Calculated properties

| Compound | Case | Theory | Remark | log₁₀ of the rate coefficient in cm³ molecule⁻¹ s⁻¹ at 100 °C in the high-pressure limit | log₁₀ of the rate coefficient in cm³ molecule⁻¹ s⁻¹ at 200 °C in the high-pressure limit | log₁₀ of the rate coefficient in cm³ molecule⁻¹ s⁻¹ at 300 °C in the high-pressure limit | log₁₀ of the rate coefficient in cm³ molecule⁻¹ s⁻¹ at 400 °C in the high-pressure limit |
|---|---|---|---|---|---|---|---|
| GeCl₃NH₂ + NH₃ → GeCl₂(NH₂)₂ + HCl (gas-phase protonolysis) | - | transition-state theory with Eckart tunneling on ωB97M-V//ωB97X-D3(BJ) | this method missed its lab check on rates | -19.4 | -18.3 | -17.5 | -17.0 |
| silylation channel of the gas-phase SiH₂I₂ + SiHCl₃ reaction leading to SiHI₂SiCl₃ + H₂ | - | transition-state theory with Eckart tunneling on PBE0-D3(BJ)//ωB97X-D3(BJ) | not checked against measurements | -48.0 | -41.1 | -36.5 | -33.2 |
| gas-phase oxygen atom transfer reaction Ir(CH₂CHCH₂)(CO)₂ + N₂O → IrO(CH₂CHCH₂)(CO)₂ + N₂ | - | transition-state theory with Eckart tunneling on CCSD(T)//ωB97X-D3(BJ) | the same calculation in ωB97M-V missed its lab check on rates; a far lower saddle may exist; its basis overbinds saddles with such heavy atoms, so the barrier is probably too low | -36.2 | -31.2 | -28.0 | -25.7 |
| gas-phase reaction Hf(MeCp)2(CH3)2 + Si(OH)(CH3)(OSiH3)2 → Hf(OSi(CH3)(OSiH3)2)(MeCp)(CH3)2 + MeCpH | second reactant: a molecular model of a silanol beside a methyl; surface modeled: a low-k organosilicate; MeCpH: 1-methylcyclopentadiene | transition-state theory with Eckart tunneling on ωB97M-V//ωB97X-D3(BJ) | not checked against measurements; part of the path wasn't followed, so the barrier may be higher | -24.3 | -23.0 | -22.1 | -21.4 |
| Hf(CH₃O)Cl₃ + CH₃OH → Hf(CH₃O)₂Cl₂ + HCl (gas-phase protonolysis) | - | transition-state theory with Eckart tunneling on ωB97M-V//ωB97X-D3(BJ) | this method missed its lab check on rates | -15.2 | -14.9 | -14.8 | -14.6 |
| vapor-phase conversion of Nb(CH₃)₃F₂ and Al(CH₃)₃ into Nb(CH₃)₄F and Al(CH₃)₂F by exchange of ligands | - | transition-state theory with Eckart tunneling on ωB97M-V//ωB97X-D3(BJ) | not checked against measurements | -17.7 | -17.1 | -16.7 | -16.4 |
| formation of RuHF(CO)₃ from Ru(CO)₃ and HF by gas-phase oxidative addition | - | transition-state theory with Eckart tunneling on PW6B95-D3(BJ)//ωB97X-D3(BJ) | the same calculation in ωB97M-V missed its lab check on rates; overstated, as the saddle lies below the reactants; may be far slower at low pressure | -12.5 | -12.7 | -12.7 | -12.7 |
| the gas-phase ligand exchange VCl4 + Al(C2H5)3 → V(C2H5)Cl3 + Al(C2H5)2Cl | - | transition-state theory with Eckart tunneling on r²SCAN-D4//ωB97X-D3(BJ) | not checked against measurements; part of the path wasn't followed, so the barrier may be higher; overstated, as the saddle lies below the reactants | -12.5 | -13.1 | -13.4 | -13.7 |